First-principles data

- non-crystalline GeSe2, one CH4 molecule, at the saddle point of the hop through one cell's limiting aperture, centered 1.84 Å from the closest atom of the undeformed glass, nearest contact H–Se 2.52 Å: r²SCAN+rVV10 (remark: a learned potential made the glass; the gas only turns or shifts at the saddle; the barrier is only a lower bound for its path; a lower path may be missing) harmonic wavenumber of the guest with the glass held still (highest mode) 3190 cm-1, harmonic wavenumber of the guest with the glass held still (2nd highest mode) 3160 cm-1, harmonic wavenumber of the guest with the glass held still (3rd highest mode) 3140 cm-1, harmonic wavenumber of the guest with the glass held still (4th highest mode) 3010 cm-1, harmonic wavenumber of the guest with the glass held still (5th highest mode) 1530 cm-1, harmonic wavenumber of the guest with the glass held still (6th highest mode) 1520 cm-1
- non-crystalline MgAl2O4, one triplet O2 molecule, solute at rest in its lowest-energy site in one amorphous cell, centred 2.47 Å from the nearest atom of the solute-free host, minimum solute–host separation r(O–Al) = 2.32 Å: r²SCAN+rVV10 (remark: a learned potential made the glass; the search can miss sites where the gas takes an electron or reacts; the gas is partly an ion, which semilocal DFT favours) harmonic wavenumber of the guest with the glass held still (highest mode) 1400 cm-1, harmonic wavenumber of the guest with the glass held still (2nd highest mode) 280 cm-1, harmonic wavenumber of the guest with the glass held still (3rd highest mode) 240 cm-1, harmonic wavenumber of the guest with the glass held still (4th highest mode) 230 cm-1, harmonic wavenumber of the guest with the glass held still (5th highest mode) 220 cm-1, harmonic wavenumber of the guest with the glass held still (6th highest mode) 160 cm-1
- non-crystalline TiSi2O6, one Kr atom, at one cell's bottleneck, in a ring of 2 Ti, 4 Si and 6 O atoms, centred 1.86 Å from the nearest atom of the undisturbed glass, closest contact Kr to O 2.73 Å, at the transition state: r²SCAN+rVV10 (remark: a learned potential made the glass) harmonic wavenumber of the guest with the glass held still (highest mode) 200 cm-1, harmonic wavenumber of the guest with the glass held still (2nd highest mode) 160 cm-1
- borosilicate glass (Si30B8O72 model, Si:B = 15:4), one N2 molecule, solute at rest in its lowest-energy site in one amorphous cell, centred 3.16 Å from the nearest atom of the solute-free host, minimum solute–host separation r(N–O) = 3.08 Å: r²SCAN+rVV10 (remark: the glass is a bond-switching model) harmonic wavenumber of the guest with the glass held still (highest mode) 2500 cm-1, harmonic wavenumber of the guest with the glass held still (2nd highest mode) 130 cm-1, harmonic wavenumber of the guest with the glass held still (3rd highest mode) 110 cm-1, harmonic wavenumber of the guest with the glass held still (4th highest mode) 100 cm-1, harmonic wavenumber of the guest with the glass held still (5th highest mode) 90 cm-1, harmonic wavenumber of the guest with the glass held still (6th highest mode) 50 cm-1
- amorphous Zr2Al2O7, one triplet O2 molecule, at one cell's lowest site, centred 1.71 Å from the nearest atom of the undisturbed glass, closest contact O to O 2.21 Å, at rest: r²SCAN+rVV10 (remark: a learned potential made the glass; the search can miss sites where the gas takes an electron or reacts; the gas is partly an ion, which semilocal DFT favours; some of the gas's spin passes to the glass) harmonic wavenumber of the guest with the glass held still (highest mode) 1130 cm-1, harmonic wavenumber of the guest with the glass held still (2nd highest mode) 440 cm-1, harmonic wavenumber of the guest with the glass held still (3rd highest mode) 360 cm-1, harmonic wavenumber of the guest with the glass held still (4th highest mode) 250 cm-1, harmonic wavenumber of the guest with the glass held still (5th highest mode) 220 cm-1, harmonic wavenumber of the guest with the glass held still (6th highest mode) 180 cm-1
- non-crystalline GeS2, one Xe atom, at one cell's bottleneck, in a ring of 12 Ge and 12 S atoms, centred 2.73 Å from the nearest atom of the undisturbed glass, closest contact Xe to S 3.35 Å, at the transition state: r²SCAN+rVV10 (remark: a learned potential made the glass; the top is approximate, as no saddle converged) harmonic wavenumber of the guest with the glass held still (highest mode) 90 cm-1, harmonic wavenumber of the guest with the glass held still (2nd highest mode) 50 cm-1
- amorphous Na2Si2O5, one He atom, at one cell's bottleneck, in a ring of 2 Na, 5 Si and 7 O atoms, centred 1.22 Å from the nearest atom of the undisturbed glass, closest contact He to O 2.36 Å, at the transition state: r²SCAN+rVV10 (remark: a learned potential made the glass; bonds of the glass change) harmonic wavenumber of the guest with the glass held still (highest mode) 450 cm-1, harmonic wavenumber of the guest with the glass held still (2nd highest mode) 270 cm-1